Simulation summary

## Ga₂SeS, isolated sheet
DFT (LDA) results
remark: doubtful
ionization potential (IP): 6.21 eV

## PbSnO₂, isolated sheet, -0.75% uniaxial strain along a shortest lattice vector
DFT-HSE06 results
remark: doubtful: the step to a band edge, which was taken from another method's bands, may not hold here
ionization potential (IP): 6.33 eV

## BiSbS₃, isolated sheet
HSE06@PBE results
remark: doubtful
ionization potential (IP): 6.56 eV

## WMoO₆, isolated sheet
LDA+U results
remark: doubtful
ionization potential (IP): 8.26 eV

## ZrSnS₄, isolated sheet
DFT-r2SCAN results
ionization potential (IP): 6.85 eV

## WMoS2Te2, sheet, +1% biaxial strain in its plane
vdW-DF-cx results
ionization potential (IP): 5.19 eV

## H₂CdO₂, isolated sheet, -1% biaxial strain in its plane
PBEsol+SOC results
ionization potential (IP): 4.23 eV

## SbNbC₂, isolated sheet, -1.2% uniaxial strain in its plane, at right angles to a shortest lattice vector
PBE+SOC results
remark: doubtful
ionization potential (IP): 5.78 eV

## cadmium(II) bromide (CdBr₂), isolated sheet
PBEsol+D3(BJ) results
ionization potential (IP): 7.08 eV

## SnSb₂Te₄, isolated sheet, +6% uniaxial strain in its plane, at right angles to a shortest lattice vector, other dimensions held
DFT (LDA) results
ionization potential (IP): 5.18 eV

## MgI2, sheet, +1.6% uniaxial strain in its plane, at right angles to a shortest lattice vector, other dimensions held
PBE+D3(BJ) results
ionization potential (IP): 6.38 eV

## CdZnBr₄, isolated sheet
PBE+D3 results
ionization potential (IP): 7.15 eV

## Hf₃ZrSe₈, isolated sheet, +1.5% biaxial strain in its plane
WC results
ionization potential (IP): 5.70 eV

## PbBr2, sheet
DFT-PBE results
ionization potential (IP): 7.02 eV

## germanium monoselenide (GeSe), isolated sheet, +2.25% uniaxial strain along a shortest lattice vector, other dimensions held
HSE06@PBE results
ionization potential (IP): 4.66 eV

## MgCdCl₄, isolated sheet, +2% uniaxial strain in its plane, at right angles to a shortest lattice vector, other dimensions held
HSE06@PBE results
ionization potential (IP): 8.95 eV